crystal & space group & case & functional & result & observed \\
\hline
Sc₆Mg₂C (111) surface & Fm-3m & - & r²SCAN+rVV10 & work function φ 4.0 eV & - \\
Ta₃MoN₂ & P4mm & - & DFT-r2SCAN & bulk modulus B0 307 GPa & - \\
ZnN2H4Te & P21 & - & r²SCAN+rVV10 & mass density 3.66 g/cc; energy relative to competing phases 134 meV/atom; energy of cohesion 3.14 eV/atom & - \\
Ag₂Al₂TeS₃ & C2 & - & derived from HSE06, and from the study of self-trapping (r²SCAN, with the carrier's self-interaction removed), with any spin-orbit correction & computed band gap (including any spin-orbit correction) minus the self-trapped hole level depth 2.18 eV & - \\
LaZr₂N₂ & Immm & v(N)⁰ & DFT-r2SCAN & vacancy-induced change in total magnetic moment 0.61 Bohr magnetons & - \\
Zr₂Ni₃Si₄ & Cmce & - & DFT-r2SCAN & net spin moment 0.0 Bohr magnetons per atom & - \\
BaLa4Ti4O15 & P3c1 & - & DFT-r2SCAN & net spin moment 0.0 Bohr magnetons per atom & - \\
Ba2GdMoO6 & I4/m & (20-1) surface & DFT-r2SCAN & surface energy γ 1.0 J/m² & - \\
NiPdSi₂ & Pmn2₁ & - & DFT-r2SCAN & mass density 6.85 g/cc; energy relative to competing phases 67 meV/atom; energy of cohesion 4.95 eV/atom; DOS at the Fermi level 0.26 per eV per atom & - \\
Ca₂Pt₇GaP₃ (114) surface & I-4m2 & - & DFT-r2SCAN & surface energy γ 1.2 J/m² & - \\
monoclinic HfO₂ & P2₁/c & - & DFT-r2SCAN & elongation of the Wulff shape 1.05; equilibrium morphology flatness 1.12; proportion of the equilibrium particle surface occupied by the dominant facet type 48 %; weighted surface energy γ̄ (Wulff shape) 1.40 J/m²; formation energy of a 5 nm nanoparticle -3.666 eV/atom; sphericity of the Wulff shape 0.89 & - \\
CdTe & - & - & an optimally tuned hybrid with spin-orbit coupling & computed VBM–CBM gap 1.6 eV & band gap 1.45 eV (bulk) \\
ZrPtSi & Pnma & - & DFT-r2SCAN & mass density 10.64 g/cc; energy relative to competing phases -119 meV/atom; energy of cohesion 6.58 eV/atom; DOS at the Fermi level 0.09 per eV per atom & - \\
Hf₃Si (211) surface & P4₂/n & - & r²SCAN+rVV10 & surface energy γ 2.4 J/m² & - \\
CaNi3Al2 & Cmmm & (010) surface, sites: 2 & RPA, on RPBE's structures & CO adsorption energy (RPA) -1.54 eV & - \\
Mn₂ZrSe₆ & P-3m1 & - & DFT-HSE06 & computed VBM–CBM gap 0.0 eV & - \\